HSE06 with spin–orbit coupling gives Ag₂CdSiSe₄ in I-42m, #121 an intrinsic carrier density at 900 K of 7.6e+15 cm⁻³.
HSE06 with spin–orbit coupling predicts that ScSeS in C2/m, #12 has an intrinsic carrier density at 600 K of 1.3e+16 cm⁻³ and an intrinsic carrier density at 900 K of 5.4e+17 cm⁻³.
r2SCAN with spin–orbit coupling predicts that YCu₃S₃ in P-31m, #162 has an intrinsic carrier density at 900 K of 2.2e+16 cm⁻³.
r2SCAN with spin–orbit coupling gives low-temperature monoclinic BaBiO3 in P21/c (remark: The undoped crystal's own electrons and holes change the coefficient by 10 μV/K or more up to 10¹⁸ per cm³ at 300 K, up to 10²⁰ at 600 K and up to 10²⁰ at 900 K, and the second set's often at heavier doping and lower temperature too. Those values, of which some even have their sign reversed, hang on the gap, and on giving electrons and holes the same relaxation time. r2SCAN usually makes a gap too narrow. HSE06 gives these bands a gap of 0.60 eV) an intrinsic carrier density at 300 K of 3e+17 cm⁻³, an intrinsic carrier density at 600 K of 8e+18 cm⁻³ and an intrinsic carrier density at 900 K of 3.1e+19 cm⁻³.
HSE06 with spin–orbit coupling gives Hf₃Ir₅B₂ in P4/mbm, #127 an intrinsic carrier density at 300 K of 1.1e+22 cm⁻³, an intrinsic carrier density at 600 K of 1.1e+22 cm⁻³ and an intrinsic carrier density at 900 K of 1.1e+22 cm⁻³.
r2SCAN with spin–orbit coupling predicts that RbBa₄Sb₃O in I4/mcm, #140 (remark: The undoped crystal's own electrons and holes change the coefficient by 10 μV/K or more up to 10¹⁸ per cm³ at 900 K, and the second set's often at heavier doping and lower temperature too. Those values hang on the gap, and on giving electrons and holes the same relaxation time. r2SCAN usually makes a gap too narrow. HSE06 gives these bands a gap of 1.51 eV) has an intrinsic carrier density at 600 K of 6e+15 cm⁻³ and an intrinsic carrier density at 900 K of 4.5e+17 cm⁻³.
HSE06 with spin–orbit coupling predicts that Y₄TiO₄Se₄ in C2/m, #12 has an intrinsic carrier density at 600 K of 1.8e+15 cm⁻³ and an intrinsic carrier density at 900 K of 1.7e+17 cm⁻³.
HSE06 with spin–orbit coupling gives SbAs₃Se₆ in P2₁/m, #11 an intrinsic carrier density at 600 K of 1.1e+16 cm⁻³ and an intrinsic carrier density at 900 K of 4.3e+17 cm⁻³.
r2SCAN with spin–orbit coupling predicts that cadmium sulfide in R3m, #160 has an intrinsic carrier density at 900 K of 1.9e+15 cm⁻³.
r2SCAN with spin–orbit coupling predicts that ordered SnTe₀.₂₅S₀.₇₅ in Pm, #6 (remark: The undoped crystal's own electrons and holes change the coefficient by 10 μV/K or more up to 10¹⁸ per cm³ at 600 K and up to 10¹⁹ at 900 K, and the second set's often at heavier doping and lower temperature too. Those values hang on the gap, and on giving electrons and holes the same relaxation time. r2SCAN usually makes a gap too narrow. HSE06 gives these bands a gap of 0.67 eV) has an intrinsic carrier density at 300 K of 4.5e+14 cm⁻³, an intrinsic carrier density at 600 K of 2.9e+17 cm⁻³ and an intrinsic carrier density at 900 K of 3.2e+18 cm⁻³.
HSE06 with spin–orbit coupling predicts that AgMg₂InSe₄ in Cm, #8 has an intrinsic carrier density at 600 K of 4.8e+14 cm⁻³ and an intrinsic carrier density at 900 K of 3.7e+16 cm⁻³.
HSE06 with spin–orbit coupling predicts that ordered GaAs₀.₈₇₅P₀.₁₂₅ in F-43m, #216 has an intrinsic carrier density at 900 K of 2.7e+15 cm⁻³.
HSE06 with spin–orbit coupling predicts that HfZrSeS₅ in Pm, #6 has an intrinsic carrier density at 900 K of 3.4e+15 cm⁻³.
HSE06 with spin–orbit coupling predicts that CaSn₄Te₅ in Immm, #71 has an intrinsic carrier density at 300 K of 7.4e+14 cm⁻³, an intrinsic carrier density at 600 K of 1.7e+17 cm⁻³ and an intrinsic carrier density at 900 K of 1.9e+18 cm⁻³.
HSE06 with spin–orbit coupling gives indium(III) telluride in I4₁md, #109 an intrinsic carrier density at 900 K of 2.5e+15 cm⁻³.
HSE06 with spin–orbit coupling gives Ag₂Sc₂TiS₆ in P-31m, #162 an intrinsic carrier density at 600 K of 6.4e+14 cm⁻³ and an intrinsic carrier density at 900 K of 8.4e+16 cm⁻³.
HSE06 with spin–orbit coupling gives Ge₇Si₂₅ in P1, #1 an intrinsic carrier density at 600 K of 2.4e+15 cm⁻³ and an intrinsic carrier density at 900 K of 1.5e+17 cm⁻³.
r2SCAN with spin–orbit coupling predicts that ordered Mg₀.₈Cd₀.₂Te in P3m1, #156 has an intrinsic carrier density at 900 K of 1.2e+14 cm⁻³.
r2SCAN with spin–orbit coupling predicts that Nb3TeI7 in P3m1 (remark: The undoped crystal's own electrons and holes change the coefficient by 10 μV/K or more up to 10¹⁹ per cm³ at 600 K and up to 10²⁰ at 900 K, and the second set's often at heavier doping and lower temperature too. Those values, of which some even have their sign reversed, hang on the gap, and on giving electrons and holes the same relaxation time. r2SCAN usually makes a gap too narrow. HSE06 gives these bands a gap of 1.08 eV) has an intrinsic carrier density at 300 K of 9.8e+14 cm⁻³, an intrinsic carrier density at 600 K of 1.2e+18 cm⁻³ and an intrinsic carrier density at 900 K of 1.7e+19 cm⁻³.
r2SCAN with spin–orbit coupling predicts that BaPdTe in I4₁md, #109 (remark: The undoped crystal's own electrons and holes change the coefficient by 10 μV/K or more up to 10¹⁸ per cm³ at 600 K and up to 10¹⁹ at 900 K, and the second set's often at heavier doping and lower temperature too. Those values hang on the gap, and on giving electrons and holes the same relaxation time. r2SCAN usually makes a gap too narrow. HSE06 gives these bands a gap of 1.08 eV) has an intrinsic carrier density at 600 K of 3.3e+17 cm⁻³ and an intrinsic carrier density at 900 K of 6.1e+18 cm⁻³.
HSE06 with spin–orbit coupling predicts that zirconium thallium carbide MAX phase has an intrinsic carrier density at 300 K of 7.6e+21 cm⁻³, an intrinsic carrier density at 600 K of 7.5e+21 cm⁻³ and an intrinsic carrier density at 900 K of 7.5e+21 cm⁻³.
r2SCAN with spin–orbit coupling predicts that CuBO₂ in I-42d, #122 (remark: The undoped crystal's own electrons and holes change the coefficient by 10 μV/K or more up to 10¹⁹ per cm³ at 900 K, and the second set's often at heavier doping and lower temperature too. Those values, of which some even have their sign reversed, hang on the gap, and on giving electrons and holes the same relaxation time. r2SCAN usually makes a gap too narrow. HSE06 gives these bands a gap of 2.85 eV; The holes are so heavy that they may hop rather than move in bands, which the calculation assumes) has an intrinsic carrier density at 900 K of 6.4e+17 cm⁻³.
r2SCAN with spin–orbit coupling gives Bi₂SnSe₄ in R-3m, #166 (remark: The undoped crystal's own electrons and holes change the coefficient by 10 μV/K or more up to 10¹⁹ per cm³ at 300 K, up to 10²⁰ at 600 K and up to 10²⁰ at 900 K, and the second set's often at heavier doping and lower temperature too. Those values hang on the gap, and on giving electrons and holes the same relaxation time. r2SCAN usually makes a gap too narrow. HSE06 gives these bands a gap of 0.20 eV) an intrinsic carrier density at 300 K of 9.2e+17 cm⁻³, an intrinsic carrier density at 600 K of 1.1e+19 cm⁻³ and an intrinsic carrier density at 900 K of 3.8e+19 cm⁻³.
HSE06 with spin–orbit coupling gives In₅S₅Br in Pmn2₁, #31 an intrinsic carrier density at 900 K of 2.1e+15 cm⁻³.
r2SCAN with spin–orbit coupling predicts that Ca4N2S in Cmcm has an intrinsic carrier density at 900 K of 3e+16 cm⁻³.
r2SCAN with spin–orbit coupling gives LaMg₃Sb₃ in R-3, #148 (remark: The undoped crystal's own electrons and holes change the coefficient by 10 μV/K or more up to 10¹⁸ per cm³ at 900 K, and the second set's often at heavier doping and lower temperature too. Those values hang on the gap, and on giving electrons and holes the same relaxation time. r2SCAN usually makes a gap too narrow. HSE06 gives these bands a gap of 0.97 eV) an intrinsic carrier density at 600 K of 1.3e+16 cm⁻³ and an intrinsic carrier density at 900 K of 4.9e+17 cm⁻³.
HSE06 with spin–orbit coupling predicts that RbZn₄P₃ in P4/mmm, #123 has an intrinsic carrier density at 600 K of 7e+15 cm⁻³ and an intrinsic carrier density at 900 K of 2.8e+17 cm⁻³.
HSE06 with spin–orbit coupling gives silver thioarsenate in P-43n, #218 an intrinsic carrier density at 900 K of 1.7e+16 cm⁻³.
HSE06 with spin–orbit coupling gives Cu2CdGeTe4 in I-42m an intrinsic carrier density at 300 K of 6.2e+14 cm⁻³, an intrinsic carrier density at 600 K of 2.2e+17 cm⁻³ and an intrinsic carrier density at 900 K of 2.2e+18 cm⁻³.
r2SCAN with spin–orbit coupling predicts that D024 HfPt3 in P63/mmc (remark: The undoped crystal's own electrons and holes change the coefficient by 10 μV/K or more up to 10²⁰ per cm³ at 300 K, up to 10²¹ at 600 K and up to 10²¹ at 900 K, and the second set's often at heavier doping and lower temperature too. Those values, of which some even have their sign reversed, hang on the overlap, and on giving electrons and holes the same relaxation time. HSE06 gives these bands no gap) has an intrinsic carrier density at 300 K of 3.8e+20 cm⁻³, an intrinsic carrier density at 600 K of 4.2e+20 cm⁻³ and an intrinsic carrier density at 900 K of 5.4e+20 cm⁻³.
HSE06 with spin–orbit coupling predicts that potassium bismuth sulfide in R-3m, #166 has an intrinsic carrier density at 900 K of 2.1e+16 cm⁻³.
r2SCAN with spin–orbit coupling predicts that BaPt₂S₄ in P2₁/m, #11 (remark: The undoped crystal's own electrons and holes change the coefficient by 10 μV/K or more up to 10¹⁸ per cm³ at 900 K, and the second set's often at heavier doping and lower temperature too. Those values hang on the gap, and on giving electrons and holes the same relaxation time. r2SCAN usually makes a gap too narrow. HSE06 gives these bands a gap of 2.12 eV) has an intrinsic carrier density at 900 K of 6.4e+16 cm⁻³.